Computed values

formula & symmetry & method & computed bandgap [eV] \\
\hline
La-Pt-Pd compound La₄PtPd₃ & Pmm2 & HISS & 0.00 \\